First-principles data

Ge1 Ir1 Ru1 Si1(1 1 0) surface [#99], 8.2-Å-thick slab; PBEsol; specific surface energy: 1.44 J/m2